transition-state theory on optB88-vdW//r2SCAN+rVV10 run on amorphous HfO2 surface with an OH density of 6.7 nm⁻², reaction HfCl4 → HfCl3* + Cl* at a full inhibitor layer of benzoic acid (bound by PhCOOH + OH* → C7H5O2* + H2O; 5.0 per nm²), less one molecule per cell,, surface cell area 1.19 nm², p = 10 Pa (remark: not checked against measurements; from a constrained structure, not a true saddle; one patch of a glass that a learned potential made; the product can fall back, so it assumes a further step that takes 1 s; the top may be a constrained point on the way into the layer; with estimated vibrations) finished: log₁₀ of the net reaction rate per surface site (s⁻¹) at 150 °C, side reactions ignored = -7.8, log₁₀ of the net reaction rate per surface site (s⁻¹) at 250 °C, side reactions ignored = -8.9, log₁₀ of the net reaction rate per surface site (s⁻¹) at 350 °C, side reactions ignored = -9.6